Calculated properties

[r2SCAN on r2SCAN+rVV10 geometries] a-HfO2 with F coverage of 6.7 nm⁻², surface O atom (bonded to H and 3 Hf; 3.4 Å below the adsorbate-free surface's top heavy atom) beside reacted HF (split into F (on Hf) and H (on O)), coverage = 0.84/nm2 (remark: one small patch, and a learned potential made the glass; the surface is metastable, as it has a lower form; other products may be lower): Bader charge on O in the ground state = -1.38 e, Bader charge on O in the core-hole state, including the charge of the hole = -0.88 e